Computed values

Task: estimate the B3LYP-D4/C-PCM with no outer waters result for [Cu(HS)(H₂O)₄]⁺ in aqueous solution (square pyramidal, doublet; ligand, in any protonation state: sulfide).
Answer: harmonic frequency of the highest-energy normal mode 3835 cm-1

Q: What does B3LYP-D4/C-PCM with no outer waters give for aqueous [AuCl2]⁻ (linear, singlet)?
A: The harmonic frequency of the highest-energy normal mode is 322 cm-1.

Q: What does B3LYP-D4/C-PCM with no outer waters give for [Al(C₂H₃O₂)(OH)(H₂O)₄]⁺ in aqueous solution (octahedral, singlet, ligand bound by 1 carboxyl O; ligand, in any protonation state: acetate)?
A: The harmonic frequency of the highest-energy normal mode is 3855 cm-1.

Q: What does B3LYP-D4/C-PCM with no outer waters give for aqueous [Co(C2H3N3)(H2O)5]²⁺ (octahedral, quartet, ligand bound by 1 ring N, protonated at ring N; ligand, in any protonation state: 1,2,4-triazole)?
A: The harmonic frequency of the highest-energy normal mode is 3827 cm-1.

Q: What does B3LYP-D4/C-PCM with no outer waters give for [RuF(OH)₃(H₂O)₂] in water (geometry: octahedral, multiplicity: 3)?
A: The harmonic frequency of the highest-energy normal mode is 3800 cm-1.

Task: estimate the B3LYP-D4/C-PCM with no outer waters result for aqueous [In(NO3)3(H2O)3] (octahedral, singlet, ligand bound by 3 O; ligand, in any protonation state: nitrate).
Answer: harmonic frequency of the highest-energy normal mode 3790 cm-1

Task: estimate the B3LYP-D4/C-PCM with no outer waters result for [Ru(C₅H₇O₂)(H₂O)₄]⁺ in aqueous solution (octahedral, singlet, ligand bound by 2 carbonyl O; ligand, in any protonation state: acetylacetonate) (remark: a structure keeps a stray imaginary mode).
Answer: harmonic frequency of the highest-energy normal mode 3808 cm-1

Task: estimate the B3LYP-D4/C-PCM with no outer waters result for aqueous [In(CH4N2O)(H2O)5]³⁺ (octahedral, singlet, ligand bound by 1 carbonyl O; ligand, in any protonation state: urea).
Answer: harmonic frequency of the highest-energy normal mode 3790 cm-1

Task: estimate the B3LYP-D4/C-PCM with no outer waters result for [Co(CH₃S)(H₂O)₅]⁺ in aqueous solution (octahedral, quartet, ligand bound by 1 thiol S; ligand, in any protonation state: methanethiolate).
Answer: harmonic frequency of the highest-energy normal mode 3837 cm-1

Q: What does B3LYP-D4/C-PCM with no outer waters give for the monoanion [Al(C₁₀H₁₂N₂O₈)]⁻ in water solution (distorted octahedral, singlet, ligand bound by 2 amine N and 4 carboxyl O; ligand, in any protonation state: ethylenediaminetetraacetate)?
A: The harmonic frequency of the highest-energy normal mode is 3144 cm-1.

Q: What does B3LYP-D4/C-PCM with no outer waters give for aqueous-phase C₃H₅O₃⁻ (singlet, protonated at alcohol O; ligand, in any protonation state: L-lactate)?
A: The harmonic frequency of the highest-energy normal mode is 3567 cm-1.

Task: estimate the B3LYP-D4/C-PCM with no outer waters result for the [PO₄]³⁻ anion in water (T-4 geometry, singlet spin state).
Answer: harmonic frequency of the highest-energy normal mode 947 cm-1

Task: estimate the B3LYP-D4/C-PCM with no outer waters result for [Ti(CH₃O₃S)(OH)₃(H₂O)₂] in water (distorted octahedral, singlet, ligand bound by 1 sulfuryl O; ligand, in any protonation state: methanesulfonate).
Answer: harmonic frequency of the highest-energy normal mode 3822 cm-1

Task: estimate the B3LYP-D4/C-PCM with no outer waters result for [Ti(C₂H₅O₂)(OH)₃] in water (distorted trigonal bipyramidal, singlet, ligand bound by 1 alcohol O and 1 alcohol OH, protonated at coordinated alcohol O; ligand, in any protonation state: ethylene glycol).
Answer: harmonic frequency of the highest-energy normal mode 3806 cm-1

Q: What does B3LYP-D4/C-PCM with no outer waters give for Hf(OH)(H₂O)₇³⁺ (aq) (eight-coordinate dodecahedral, singlet spin state)?
A: The harmonic frequency of the highest-energy normal mode is 3821 cm-1.

Q: What does B3LYP-D4/C-PCM with no outer waters give for aqueous [In(H3SiO4)(H2O)5]²⁺ (octahedral, singlet, ligand bound by 1 O, protonated at O ×3; ligand, in any protonation state: silicate)?
A: The harmonic frequency of the highest-energy normal mode is 3808 cm-1.

Task: estimate the B3LYP-D4/C-PCM with no outer waters result for [Ru(SO₄)(OH)(H₂O)₄] in water (octahedral, doublet, ligand bound by 1 sulfuryl O; ligand, in any protonation state: sulfate).
Answer: harmonic frequency of the highest-energy normal mode 3790 cm-1

Task: estimate the B3LYP-D4/C-PCM with no outer waters result for aqueous [Al(HO2)(OH)(H2O)4]⁺ (octahedral, singlet, ligand bound by 1 O, protonated at O; ligand, in any protonation state: peroxide).
Answer: harmonic frequency of the highest-energy normal mode 3851 cm-1

Task: estimate the B3LYP-D4/C-PCM with no outer waters result for [Ta(C₆H₆O₇)(OH)₃(H₂O)] in water (distorted octahedral, singlet, ligand bound by 1 alcohol O and 1 carboxyl O, protonated at carboxyl O ×2; ligand, in any protonation state: citrate).
Answer: harmonic frequency of the highest-energy normal mode 3823 cm-1

Q: What does B3LYP-D4/C-PCM with no outer waters give for the monoanion [AlF₃(OH)]⁻ in water solution (T-4 geometry, singlet spin state)?
A: The harmonic frequency of the highest-energy normal mode is 3843 cm-1.

Task: estimate the B3LYP-D4/C-PCM with no outer waters result for [Ta(C₃H₄O₃)(OH)₃(H₂O)] in water (distorted octahedral, singlet, ligand bound by 1 alcohol O and 1 carboxyl O; ligand, in any protonation state: L-lactate).
Answer: harmonic frequency of the highest-energy normal mode 3823 cm-1

Task: estimate the B3LYP-D4/C-PCM with no outer waters result for [Ga(S₂O₃)(H₂O)₅]⁺ in aqueous solution (octahedral, singlet, ligand bound by 1 S; ligand, in any protonation state: thiosulfate).
Answer: harmonic frequency of the highest-energy normal mode 3793 cm-1

Task: estimate the B3LYP-D4/C-PCM with no outer waters result for the monoanion [FeCl₃(OH)]⁻ in water solution (tetrahedral, sextet).
Answer: harmonic frequency of the highest-energy normal mode 3778 cm-1

Q: What does B3LYP-D4/C-PCM with no outer waters give for [Hg(C₃H₄N₂)(OH)(H₂O)]⁺ in aqueous solution (T-shaped, singlet, ligand bound by 1 ring N, protonated at ring N; ligand, in any protonation state: imidazole)?
A: The harmonic frequency of the highest-energy normal mode is 3843 cm-1.

Q: What does B3LYP-D4/C-PCM with no outer waters give for [TiOF(OH)₃]²⁻ dissolved in water (dist. sq. pyramidal, mult. = 1)?
A: The harmonic frequency of the highest-energy normal mode is 3815 cm-1.

Task: estimate the B3LYP-D4/C-PCM with no outer waters result for the monoanion [WO₂(C₂H₃O₂)(OH)₂(H₂O)]⁻ in water solution (distorted octahedral, singlet, ligand bound by 1 carboxyl O; ligand, in any protonation state: acetate).
Answer: harmonic frequency of the highest-energy normal mode 3798 cm-1

Q: What does B3LYP-D4/C-PCM with no outer waters give for [Ni(C₂H₃O₂)(H₂O)₅]⁺ in aqueous solution (octahedral, triplet, ligand bound by 1 carboxyl O; ligand, in any protonation state: acetate)?
A: The harmonic frequency of the highest-energy normal mode is 3825 cm-1.

Q: What does B3LYP-D4/C-PCM with no outer waters give for Ga(C₆H₅N₃)(H₂O)₅³⁺ (aq) (octahedral, singlet, ligand bound by 1 ring N, protonated at ring N; ligand, in any protonation state: benzotriazole)?
A: The harmonic frequency of the highest-energy normal mode is 3788 cm-1.

Task: estimate the B3LYP-D4/C-PCM with no outer waters result for [Si(C₄H₃O₅)(OH)₃]²⁻ dissolved in water (tetrahedral, singlet, ligand bound by 1 alcohol O; ligand, in any protonation state: L-malate).
Answer: harmonic frequency of the highest-energy normal mode 3823 cm-1

Task: estimate the B3LYP-D4/C-PCM with no outer waters result for [MoO₂(C₆H₅O₃)(OH)(H₂O)] in water (distorted octahedral, singlet, ligand bound by 1 carbonyl O and 1 phenolic O; ligand, in any protonation state: maltolate).
Answer: harmonic frequency of the highest-energy normal mode 3828 cm-1

Q: What does B3LYP-D4/C-PCM with no outer waters give for aqueous [TeO(H3SiO4)(OH)4]⁻ (octahedral, singlet, ligand bound by 1 O, protonated at O ×3; ligand, in any protonation state: silicate)?
A: The harmonic frequency of the highest-energy normal mode is 3810 cm-1.

Task: estimate the B3LYP-D4/C-PCM with no outer waters result for the aqueous [In(C₆H₈N₃O₂)(H₂O)₃]²⁺ ion (octahedral, singlet, ligand bound by 1 amine N, 1 carboxyl O and 1 ring N, protonated at ring N; ligand, in any protonation state: L-histidinate).
Answer: harmonic frequency of the highest-energy normal mode 3795 cm-1